formula	symmetry	case	method	remark	result
GaS	-	sheet	PBE+D3	doubtful: it includes the strain energy of another functional's geometry	formation energy -0.7 eV/atom
ZrS2	-	nanosheet, two stacked monolayers, same orientation, sulfur above deeper-lying sulfur	DFT-LDA	-	ionization energy 6.4 eV
TiTaNbC3	P3m1	-	PET-OMat-S (machine-learned potential)	-	volume 11 Å³/atom
TaAsP	Pmmn	(2,2) superlattice	DFT (PBE)	-	volume 16 Å³/atom